{"compound": "V-Ga-Pt compound V₆GaPt", "space_group": "Pm3̄, no. 200", "method": "DFT (LDA)", "theoretical energy gap [eV]": 0.00}
{"compound": "C₆H₈Tl₂O₄", "space_group": "P1̄, no. 2", "method": "HSE06+D3(BJ)", "theoretical energy gap [eV]": 4.09}
{"compound": "N2 Se2 Sr5", "space_group": "C2/m, no. 12", "system": "(001) plane strained biaxially by -3%", "method": "DFT (r2SCAN)", "theoretical energy gap [eV]": 1.07}
{"compound": "Pt6AgAu", "space_group": "P4/mmm", "system": "+3% biaxial strain in the (001) plane", "method": "WC", "theoretical energy gap [eV]": 0.00}
{"compound": "CsNa₂P (cesium sodium phosphide)", "space_group": "R3m, no. 160", "method": "HSE12s", "theoretical energy gap [eV]": 0.56}
{"compound": "Sr-Ir-Ni compound SrIrNi", "space_group": "Imma, no. 74", "system": "+0.8% strain applied along the [100] axis", "method": "hybrid DFT (HSE06)", "theoretical energy gap [eV]": 0.00}
{"compound": "Ag2TaNbO6", "space_group": "R3", "method": "hybrid DFT (HSE06)", "theoretical energy gap [eV]": 3.58}
{"compound": "Ag2GeSiTe4", "space_group": "Aem2", "method": "DFT (r2SCAN)", "theoretical energy gap [eV]": 0.40}